cadmium strontium rhodium oxide CdSr2RhO5 (Immm) by PBEsol -> volume 14.0 Å³ per atom
Pt-Ni-Ru compound Pt2NiRu3 (R3m) by PBEsol -> volume 16.0 Å³ per atom